Simulation summary

Within GW (G₀W₀@PBE), CoAsS (P213) is found to have a computed minimum direct band gap of 1.417 eV. Ba2LaNbO6 (C2/m) (-1.5% [010] uniaxial strain) was studied in B1WC, where its computed minimum direct band gap equals 4.627 eV. NbVO5 (P4/nmm) (+2% strain along the [001] axis, no transverse cell relaxation) was studied in GW (G₀W₀@r2SCAN), where its computed minimum direct band gap equals 3.257 eV. Within HISS, Ga2CS (P-4m2) (constrained to the Al2CS lattice) is found to have a computed minimum direct band gap of 3.241 eV and a hole effective mass (harmonic mean over directions) of 0.347 m0. indium disilicate (In2Si2O7) (P21/m) (-0.75% [100] uniaxial strain) was studied in r2SCAN, where its computed minimum direct band gap equals 3.296 eV. Within DD-RSH-CAM, SrBa2Te3 (P-3m1) is found to have a computed minimum direct band gap of 3.195 eV. Ga4Se3S (Cm) (shear strain of +2.25% between the [010] and [100] directions) was studied in SCAN, where its computed minimum direct band gap equals 1.512 eV. SnHg3Se4 (I-42m) was studied in PBEsol+D3(BJ), where its computed minimum direct band gap equals 1.060 eV. Mg2AgGaTe3Se (Cm) was studied in HSE06, where its computed minimum direct band gap equals 2.156 eV and its hole effective mass (harmonic mean over directions) equals 0.424 m0. Within HSE06, Si2Ge3 (R3m) (under 1.5 GPa) is found to have a computed minimum direct band gap of 1.554 eV. Within BLYP, double perovskite Ba2YSbO6 (Fm-3m) is found to have a computed minimum direct band gap of 3.954 eV. Ga2TeSe2 (P1) was studied in HSE12, where its computed minimum direct band gap equals 2.318 eV. C26H18Se2 (P-1) (under 1 GPa) was studied in HSE06+D3(BJ), where its computed minimum direct band gap equals 2.629 eV. Within HSE06, Ag2ZnSiS4 (I-4) (-4.5% biaxial strain in the (001) plane, other dimensions held) is found to have a computed minimum direct band gap of 3.287 eV, a strain energy per atom of 43.95 meV per atom and an average in-plane stress (tensile positive) of -8.089 GPa. In the lab, unstrained Ag2ZnSiS4 (monoclinic, Pc) shows a band gap of 3.28 eV (direct). Within GAM, Ba2LaSbO6 (Fm-3m) is found to have a computed minimum direct band gap of 3.901 eV. Within HSE06, Au2AsPS8 (P-4) is found to have a computed minimum direct band gap of 1.541 eV.